Rb6BaBi7O21 (R-3) by DFT (r2SCAN) -> signed spin polarisation of the current (majority +, minority −) 0.00 %, lowest Drude plasma frequency in any crystal direction 1.79 eV, largest principal value of the plasma frequency tensor 2.12 eV, resistivity–mean free path product 79.7 10⁻¹⁶ Ω m², best-axis ρλ product 69.5 10⁻¹⁶ Ω m², worst-axis ρλ product 86.0 10⁻¹⁶ Ω m²
HfSiOTe3 (Cmmm) by DFT (r2SCAN) -> enthalpy of formation -1.11 eV per atom
GeTe2Se2S6O18F6 (P-1), gap: HSE06, wavelength: 589, thickness: 500 by an independent-particle absorption spectrum (r2SCAN, shifted to HSE06's gap) -> theoretical absorption onset offset E_onset − Eg 0.01 eV, real part of the complex refractive index at 589 nm 3.22, Δn(589 nm) 3.338
(CF4)(NOF3) (P1) by hybrid DFT (HSE06) -> theoretical direct gap Eg^dir 8.08 eV
BaSrScTaO6 (I-4) by DFT (r2SCAN) -> enthalpy of formation -3.49 eV per atom
ordered BeSiAs1.5P0.5 (C2) by hybrid DFT (HSE06) -> theoretical band gap Eg 1.60 eV
rubidium niobate (RbNbO3) (R3m) by DFT (r2SCAN) -> magnetic moment 0.00 μ_B/atom
CrTiNbO6 (P-1) by a learned potential, harmonic, on a structure that the potential relaxed and DFT didn't -> lowest Γ-point optical phonon frequency from a machine-learned potential (negative if imaginary) -166 cm^-1, maximum phonon frequency at Γ from a machine-learned interatomic potential (no NAC) 831 cm^-1, lowest vibrational wavenumber among modes that double the unit cell (machine-learned force field, negative when imaginary) -163 cm^-1, wavenumber of the largest imaginary mode from a machine-learned force field (written as negative, 0 if absent) -166 cm^-1, maximum phonon frequency (machine-learning potential) 866 cm^-1
In2O2F (Ibca) by r2SCAN+rVV10 -> 633 nm reflectivity contrast between light polarizations 8 points, mean imaginary relative permittivity ε″ due to interband transitions in the 800–2500 nm range 9.3, ⟨σ_abs⟩/V over the 700–1350 nm band for a small sphere in H₂O 45.9 μm² per μm³, ⟨σ_abs⟩/V over the 400–700 nm band for a small sphere in H₂O 17.0 μm² per μm³
Nb2B2C (R-3m) by isotropic Eliashberg theory in PBEsol -> Tc (isotropic Migdal–Eliashberg) 12.2 K
delafossite YCuO2 (R-3m), temperature: 300 by Boltzmann equation in the hybrid HSE06 -> HSE06-BTE ⟨κl⟩ at 300 K 27.54 W/m-K, smallest eigenvalue of the HSE06 κl tensor at 300 K 22.8 W/m-K, lattice thermal conductivity anisotropy ratio κ_max/κ_min at 300 K (BTE, HSE06) 1.62, mean relative phonon linewidth at 300 K (BTE, HSE06) 1.55 %, coherence fraction κC/κL at 300 K (HSE06, BTE) 0.37 %
ordered Cs0.5Rb0.5Pb (I41/acd), temperature: 300 by r2SCAN+rVV10 -> r2SCAN Boltzmann-transport lattice thermal conductivity κl along the best-conducting direction at 300 K 0.24 W/m-K, direction-averaged phonon thermal conductivity of the isotopically pure crystal at 300 K from the Boltzmann transport equation with r2SCAN 0.21 W/m-K, four-phonon scattering rate of heat-carrying phonons normalized to their total rate at 300 K (Boltzmann equation, r2SCAN functional) 11.6 %, phonon mean free path at which the normalized cumulative κL reaches 0.5 (BTE with r2SCAN, T = 300 K) 18.3 nm, r2SCAN phonon thermal conductivity in the a direction at 300 K from Boltzmann transport theory 0.20 W/m-K, b-axis κl at T = 300 K obtained by solving the BTE with the r²SCAN functional 0.20 W/m-K
Cu3Co2AlO6 (P63/mcm) by r2SCAN+U -> frequency of the highest optical mode at q = 0 neglecting LO–TO splitting 769 cm^-1, fraction of the total IR intensity in the strongest line 48 %, integrated intensity of the strongest infrared band 2492 km/mol per formula unit, total IR intensity per unit volume 43.79 km/mol per Å³, frequency of the most intense IR-active mode 587 cm^-1
Ac2SnO (P4/nmm) by r2SCAN+rVV10 -> magnetic moment 0.00 μ_B/atom
Li2SnSe2Cl2 (P-3m1) by DFT (r2SCAN) -> magnetic moment 0.00 μ_B/atom
KNaZnIn2O5 (P3m1) by DFT (r2SCAN) -> volume 13.1 Å³ per atom